DFT results

SiPb [P6₃mc], (112̄0) slab, t_film = 8.8 Å by DFT (PBE) => surface energy per unit area 0.53 J m⁻²
CdZnTe₂ [P3m1], (112̄0) slab, t_film = 9.0 Å by PBE+D3(BJ) (remark: doubtful: it includes the strain energy of another functional's geometry) => surface energy per unit area 0.33 J m⁻²
wurtzite CdS [P63mc], (11-20) surface, 10.3 Å film by PBE+D3(BJ) (remark: doubtful: it includes the strain energy of another functional's geometry) => surface energy per unit area 0.53 J m⁻²
TaVO₅ [P2₁/m], (010) slab, t_film = 9.3 Å by DFT (PBEsol) => surface energy per unit area 0.73 J m⁻²
RhAuPb4 [I422], (100) surface, 13.9 Å film by DFT-LDA (remark: doubtful: it includes the strain energy of another functional's geometry) => surface energy per unit area 0.75 J m⁻²
Mg₂Hg₂S₃Se [R3m], (112̄0) slab, t_film = 4.2 Å by DFT (PBE) => surface energy per unit area 0.21 J m⁻²
CoAuGeSi [Pmn2₁], (100) slab, t_film = 3.6 Å by RPBE (remark: doubtful: it includes the strain energy of another functional's geometry) => surface energy per unit area 0.91 J m⁻²
Y₂BiO₂ [I4/mmm], (100) slab, t_film = 9.7 Å by r2SCAN meta-GGA => surface energy per unit area 1.05 J m⁻²
Fe2PtNi [Pmmm], (110) surface, 8.6 Å film by PET-OMat-S (machine-learned potential) => surface energy per unit area 1.87 J m⁻²
rutile-type ZrO2 [P42/mnm], (001) surface, 4.9 Å film by rigid-ion Morse (force field) => surface energy per unit area 3.09 J m⁻² [expt.: ZrO2 (monoclinic, P21/c): mean surface energy 2.9 J/m² (surface enthalpy, hydrated surface, averaged over facets, calorimetry on nanoparticles)]
WSiC₂ [P6₃mc], (112̄0) slab, t_film = 7.8 Å by r2SCAN meta-GGA (remark: doubtful: it includes the strain energy of another functional's geometry) => surface energy per unit area 2.03 J m⁻²
W₃MoSi₈ [Cmmm], (010) slab, t_film = 3.9 Å by PET-OMAD-S (machine-learned potential) => surface energy per unit area 2.46 J m⁻²